First-principles data

Compound, Space group, Case, Functional, Remark, Isotropic ⁵⁵Mn hyperfine coupling a [MHz], Axial ⁵⁵Mn hyperfine coupling b (A∥ = a + 2b) [MHz]
wurtzite GaN, P63mc, "Cd on Ga's site next to Mn on Ga's site, charge +1, spin 1, about Cs symmetry, nucleus: Mn with 4 N at 1.74 to 1.83 Å, part of the defect and with the most spin", PBEsol on HSE06 geometries, "transition-metal guests' couplings missed their lab check; the orbital term is left out, and may be large", -82.3, -13.4
A-type lanthanum sesquioxide, -, "La-site Mn (MnLa), charge +2, spin 1, about C3v symmetry, nucleus: Mn with 4 O at 1.68 to 1.73 Å, part of the defect and with the most spin", PBEsol on HSE06 geometries, "transition-metal guests' couplings missed their lab check; the orbital term is left out, and may be large", -96.5, 44.4